Calculated properties

HSE gives B on N's site next to O on N's site in h-BN (space group P63/mmc) (at the measured lattice, charge 0, spin 1/2, about C1 symmetry, nucleus: B with 2 N at 1.45 Å and 1 B at 1.58 Å, 1.58 Å from the atom with the most spin) (remark: in a test radical the isotropic part was over 25% off the all-electron value) a smallest-magnitude principal value of the ¹¹B hyperfine tensor of -6.94 MHz, a boron-11 HFC principal value (second largest in magnitude) of -18.1 MHz, a principal ¹¹B hyperfine coupling constant with the largest absolute value of -20.2 MHz and a core contribution to A_iso(¹¹B) of -4.11 MHz.